DFT results

When Ge1 La2 Si1 Zn2 (space group C2221) is calculated with WC (remark: doubtful: it includes the strain energy of another functional's geometry), the mixing energy relative to LaZnSi and LaZnGe in the I-4m2 structure is 1.229 meV/atom.